DFT results

With PBEsol (partly with r2SCAN force constants) + T-matrix, we obtain for substitutional Ca on the C site in 4H-SiC (4H polytype, hexagonal (h) C site, charge +2, Ca relaxed off the site) (remark: not checked against measurements; the defect's scattering is probably a little low; a charged defect's resonance can depend on the cell's size; rough, as its electronic state depends on the k-points) a lowest resonant phonon-scattering frequency (sharp or broad, from the scattering phase shifts) of 3.7 THz.